According to PBE0-D3(BJ) on r²SCAN+rVV10 geometries, one HF molecule in vitreous SiO2 (guest in the most stable position of one cell, its centre 2.63 Å from the nearest atom of the empty glass, nearest guest–host pair H–O at 1.73 Å) (remark: not checked against measurements; a learned potential made the glass) has a ΔE_sol (free gas → dissolved state, negative if exothermic) of -0.39 eV.
According to r2SCAN meta-GGA, interstitial Ru in amorphous Zr2Al2O7 (net charge 0, mean of per-cell minimum-energy sites) (remark: not checked against measurements; a learned potential made the glass) has a solution energy with respect to elemental bulk Ru of 3.24 eV and a solution energy (atomic Ru reference) of -3.04 eV.